a-InGaZnO4 at a low density of 5.24 g/cm³, mean spectrum of 8 random O atoms, sample 7, generated by quenching, no defect introduced, smeared by 1 eV, energy axis anchored to the peak position measured for ZnO
functional: r2SCAN with a full core hole
remark: such values missed their lab check; a learned potential made the glass
leading-edge position of the O K-edge XAS at σ_abs = 0.25 Mb: 532.40 eV
centre of gravity of the oxygen K-edge X-ray absorption spectrum over 528–548 eV: 538.67 eV
energy of the absorption maximum in the single-peaked O K-edge spectrum: 535.3 eV